First-principles data

r²SCAN+rVV10 predicts that Au1 Te3 Zn2 (space group #9) has an occupation n_5p per Te atom of 4.8 and a barycentre of the filled part of the Te 5p band referenced to the Fermi energy of -2.70 eV.

r²SCAN+rVV10 predicts that C13H11CuN3O2S (space group P-1) has an occupation n_3d per Cu atom of 9.2, a normalized first moment of the occupied Cu 3d projected density of states about the VBM of -2.00 eV, an occupation n_2p per C atom of 2.7, a normalized first moment of the occupied C 2p projected density of states about the VBM of -5.32 eV, an occupation n_2p per O atom of 5.1 and a normalized first moment of the occupied O 2p projected density of states about the VBM of -3.72 eV.

r2SCAN predicts that Ge2 Pt1 Rh1 (space group #31) has an occupation n_4p per Ge atom of 2.6 and a barycentre of the filled part of the Ge 4p band referenced to the Fermi energy of -4.23 eV.

r2SCAN predicts that RbAcGeO4 (space group P21/m) has an occupation n_4s per Ge atom of 0.5, a normalized first moment of the occupied Ge 4s projected density of states about the VBM of -5.82 eV, an occupation n_4p per Ge atom of 1.0, a normalized first moment of the occupied Ge 4p projected density of states about the VBM of -3.04 eV, an occupation n_2p per O atom of 5.0 and a normalized first moment of the occupied O 2p projected density of states about the VBM of -1.41 eV.

r²SCAN+rVV10 gives C17H15N7O (space group #2) an occupation n_2p per C atom of 2.7, a normalized first moment of the occupied C 2p projected density of states about the VBM of -5.00 eV, an occupation n_1s per H atom of 0.7, a normalized first moment of the occupied H 1s projected density of states about the VBM of -6.09 eV, an occupation n_2p per O atom of 4.7 and a normalized first moment of the occupied O 2p projected density of states about the VBM of -3.04 eV.

r²SCAN+rVV10 predicts that Tl3S5 (space group P-1) has an occupation n_6s per Tl atom of 1.9, a normalized first moment of the occupied Tl 6s projected density of states about the VBM of -5.05 eV, an occupation n_6p per Tl atom of 0.9, an occupation n_3p per S atom of 4.2 and a normalized first moment of the occupied S 3p projected density of states about the VBM of -3.82 eV.

r²SCAN+rVV10 predicts that C12H13Fe2NO6S2 (space group #2) has an occupation n_2p per N atom of 3.5, a normalized first moment of the occupied N 2p projected density of states about the VBM of -4.12 eV, an occupation n_1s per H atom of 0.7, a normalized first moment of the occupied H 1s projected density of states about the VBM of -4.91 eV, an occupation n_3d per Fe atom of 6.9 and a normalized first moment of the occupied Fe 3d projected density of states about the VBM of -1.98 eV.

r²SCAN+U predicts that Al1 Mo1 O6 Sc2 (space group #146) has an occupation n_2p per O atom of 5.0 and a normalized first moment of the occupied O 2p projected density of states about the VBM of -3.62 eV.

r²SCAN+rVV10 gives Al1 O3 Sb1 (space group #19) an occupation n_3p per Al atom of 0.7, a normalized first moment of the occupied Al 3p projected density of states about the VBM of -3.47 eV, an occupation n_5s per Sb atom of 1.5, a normalized first moment of the occupied Sb 5s projected density of states about the VBM of -5.31 eV, an occupation n_5p per Sb atom of 1.5 and a normalized first moment of the occupied Sb 5p projected density of states about the VBM of -2.94 eV.

r²SCAN+rVV10 gives As1 Rb2 Tl1 (space group #11) an occupation n_4p per Rb atom of 6.0, a normalized first moment of the occupied Rb 4p projected density of states about the VBM of -12.17 eV, an occupation n_6s per Tl atom of 1.7, a normalized first moment of the occupied Tl 6s projected density of states about the VBM of -5.79 eV, an occupation n_6p per Tl atom of 1.8 and an occupation n_4s per As atom of 1.7.

r²SCAN+U+rVV10 gives Br6 F1 Li4 V1 (space group #8) an occupation n_3d per V atom of 3.3, a normalized first moment of the occupied V 3d projected density of states about the VBM of -1.50 eV, an occupation n_4p per Br atom of 5.5, a normalized first moment of the occupied Br 4p projected density of states about the VBM of -1.73 eV, an occupation n_2p per F atom of 5.9 and a normalized first moment of the occupied F 2p projected density of states about the VBM of -4.37 eV.

r2SCAN predicts that Au1 C1 Sc3 (space group #174) has an occupation n_3d per Sc atom of 1.9, a barycentre of the filled part of the Sc 3d band referenced to the Fermi energy of -1.92 eV, an occupation n_5d per Au atom of 9.5, a barycentre of the filled part of the Au 5d band referenced to the Fermi energy of -5.15 eV, an occupation n_2p per C atom of 3.4 and a barycentre of the filled part of the C 2p band referenced to the Fermi energy of -3.57 eV.

r²SCAN+U gives Ba2Cu3ScO6 (space group P4/mmm) an occupation n_2p per O atom of 5.2 and a normalized first moment of the occupied O 2p projected density of states about the VBM of -2.84 eV.

r2SCAN gives ZrCrMn (space group Pm) an occupation n_4d per Zr atom of 3.2, a barycentre of the filled part of the Zr 4d band referenced to the Fermi energy of -1.69 eV, an occupation n_3d per Cr atom of 5.0, a barycentre of the filled part of the Cr 3d band referenced to the Fermi energy of -1.92 eV, an occupation n_3d per Mn atom of 5.6 and a barycentre of the filled part of the Mn 3d band referenced to the Fermi energy of -2.75 eV.

r2SCAN predicts that Co3 Nb2 Rh3 (space group #47) has an occupation n_4d per Nb atom of 4.2, a barycentre of the filled part of the Nb 4d band referenced to the Fermi energy of -3.27 eV, an occupation n_3d per Co atom of 7.7, a barycentre of the filled part of the Co 3d band referenced to the Fermi energy of -2.15 eV, an occupation n_4d per Rh atom of 8.3 and a barycentre of the filled part of the Rh 4d band referenced to the Fermi energy of -3.09 eV.

r²SCAN+rVV10 predicts that Ba1 Ga4 Te7 (space group #31) has an occupation n_5p per Ba atom of 6.0, a normalized first moment of the occupied Ba 5p projected density of states about the VBM of -13.71 eV, an occupation n_4s per Ga atom of 1.1, a normalized first moment of the occupied Ga 4s projected density of states about the VBM of -6.97 eV, an occupation n_4p per Ga atom of 1.9 and an occupation n_5s per Te atom of 1.7.

r²SCAN+U predicts that Ba3CuFe2O9 (space group C2/m) has an occupation n_5p per Ba atom of 5.9, a barycentre of the filled part of the Ba 5p band referenced to the Fermi energy of -9.81 eV, an occupation n_3d per Cu atom of 9.1, a barycentre of the filled part of the Cu 3d band referenced to the Fermi energy of -3.95 eV, an occupation n_3d per Fe atom of 5.7 and a barycentre of the filled part of the Fe 3d band referenced to the Fermi energy of -5.44 eV.

r2SCAN predicts that Cl6 Na3 Rh1 (space group #163) has an occupation n_4d per Rh atom of 7.6, a normalized first moment of the occupied Rh 4d projected density of states about the VBM of -1.86 eV, an occupation n_3p per Cl atom of 5.5 and a normalized first moment of the occupied Cl 3p projected density of states about the VBM of -2.30 eV.

r2SCAN predicts that Ag3 Ba1 F12 (space group #167) has an occupation n_4d per Ag atom of 8.8, a barycentre of the filled part of the Ag 4d band referenced to the Fermi energy of -3.16 eV, an occupation n_5p per Ba atom of 6.0, a barycentre of the filled part of the Ba 5p band referenced to the Fermi energy of -8.77 eV, an occupation n_2p per F atom of 5.5 and a barycentre of the filled part of the F 2p band referenced to the Fermi energy of -1.91 eV.

r²SCAN+U gives Bi2NiScO6 (space group Pc) an occupation n_6s per Bi atom of 1.7, a normalized first moment of the occupied Bi 6s projected density of states about the VBM of -8.45 eV, an occupation n_6p per Bi atom of 1.3, a normalized first moment of the occupied Bi 6p projected density of states about the VBM of -4.13 eV, an occupation n_3d per Ni atom of 8.2 and a normalized first moment of the occupied Ni 3d projected density of states about the VBM of -2.99 eV.

r²SCAN+U predicts that Al2 Ba3 Cu2 F16 (space group #4) has an occupation n_5p per Ba atom of 5.9, a normalized first moment of the occupied Ba 5p projected density of states about the VBM of -9.48 eV, an occupation n_3d per Cu atom of 9.1, a normalized first moment of the occupied Cu 3d projected density of states about the VBM of -2.49 eV, an occupation n_3p per Al atom of 0.5 and a normalized first moment of the occupied Al 3p projected density of states about the VBM of -4.24 eV.

r²SCAN+rVV10 gives C12H19N3O5 (space group C2) an occupation n_2p per N atom of 3.7 and a normalized first moment of the occupied N 2p projected density of states about the VBM of -4.68 eV.

r2SCAN predicts that Ag1 Bi2 O6 Ru1 (space group #146) has an occupation n_4d per Ag atom of 9.8, a normalized first moment of the occupied Ag 4d projected density of states about the VBM of -2.29 eV, an occupation n_6s per Bi atom of 1.8, a normalized first moment of the occupied Bi 6s projected density of states about the VBM of -9.08 eV, an occupation n_6p per Bi atom of 1.3 and a normalized first moment of the occupied Bi 6p projected density of states about the VBM of -4.47 eV.

r²SCAN+rVV10 predicts that Ag2 Ge1 Mn1 Se4 (space group #31) has an occupation n_4p per Ge atom of 2.2, an occupation n_4p per Se atom of 4.7 and a normalized first moment of the occupied Se 4p projected density of states about the VBM of -3.06 eV.

r²SCAN+rVV10 gives Al2 Ba3 Bi4 (space group #15) an occupation n_5p per Ba atom of 6.0, a normalized first moment of the occupied Ba 5p projected density of states about the VBM of -14.06 eV, an occupation n_3p per Al atom of 2.0, an occupation n_6s per Bi atom of 1.7, a normalized first moment of the occupied Bi 6s projected density of states about the VBM of -10.62 eV and an occupation n_6p per Bi atom of 4.2.

r²SCAN+rVV10 gives P1 Rb5 Te1 (space group #123) an occupation n_5p per Te atom of 5.3 and a normalized first moment of the occupied Te 5p projected density of states about the VBM of -2.33 eV.

r²SCAN+rVV10 gives C19H17N3 (space group #2) an occupation n_2p per C atom of 2.8, a normalized first moment of the occupied C 2p projected density of states about the VBM of -5.48 eV, an occupation n_1s per H atom of 0.7, a normalized first moment of the occupied H 1s projected density of states about the VBM of -6.44 eV, an occupation n_2p per N atom of 3.2 and a normalized first moment of the occupied N 2p projected density of states about the VBM of -4.72 eV.

r2SCAN predicts that Fe1 Sb2 Sc3 Zr3 (space group #189) has an occupation n_3d per Sc atom of 1.9, a barycentre of the filled part of the Sc 3d band referenced to the Fermi energy of -1.49 eV, an occupation n_4d per Zr atom of 3.2, a barycentre of the filled part of the Zr 4d band referenced to the Fermi energy of -1.64 eV, an occupation n_3d per Fe atom of 6.8 and a barycentre of the filled part of the Fe 3d band referenced to the Fermi energy of -2.48 eV.

r2SCAN predicts that Ca1 O6 Sr2 Ta1 (space group #14) has an occupation n_5d per Ta atom of 2.3, a barycentre of the filled part of the Ta 5d band referenced to the Fermi energy of -3.08 eV, an occupation n_2p per O atom of 5.1 and a barycentre of the filled part of the O 2p band referenced to the Fermi energy of -1.59 eV.

r2SCAN predicts that Ca2 Cu1 N1 Rh1 (space group #123) has an occupation n_4d per Rh atom of 8.1, a barycentre of the filled part of the Rh 4d band referenced to the Fermi energy of -2.77 eV, an occupation n_3d per Cu atom of 9.9, a barycentre of the filled part of the Cu 3d band referenced to the Fermi energy of -2.50 eV, an occupation n_2p per N atom of 4.4 and a barycentre of the filled part of the N 2p band referenced to the Fermi energy of -4.52 eV.

r²SCAN+rVV10 gives Co1 Ga1 La2 Sb1 (space group #123) an occupation n_5p per Sb atom of 3.7 and a barycentre of the filled part of the Sb 5p band referenced to the Fermi energy of -2.19 eV.

r2SCAN predicts that Ag4 Ba1 Sr3 (space group #6) has an occupation n_5p per Ba atom of 6.0, a barycentre of the filled part of the Ba 5p band referenced to the Fermi energy of -14.31 eV, an occupation n_4d per Ag atom of 9.9 and a barycentre of the filled part of the Ag 4d band referenced to the Fermi energy of -4.98 eV.